| Crystal | Space group | Case | Theory | Remark | Isotropic component of the aluminum-27 hyperfine interaction [MHz] | ²⁷Al anisotropic hyperfine constant b (A∥ = a + 2b) [MHz] |
|---|---|---|---|---|---|---|
| wurtzite AlN | P63mc, no. 186 | vacancy–Mg defect pair (V_Al–Mg_Al), charge 0, spin 1, about Cs symmetry, nucleus: Al with 4 N at 1.85 to 1.90 Å, 4.65 Å from the atom with the most spin, mean of 2 alike | HSE06 | the ground state is unsure; may be spin-contaminated; the isotropic part lacks core polarization | 14.8 | -0.78 |
| corundum (Al2O3) | - | Zn–F defect pair (Zn_Al–F_O), charge +1, spin 1/2, about C1 symmetry, nucleus: Al with 6 O at 1.83 to 1.99 Å, 1.91 Å from the atom with the most spin | r²SCAN on HSE06 geometries | the isotropic part lacks core polarization | -18.0 | 0.63 |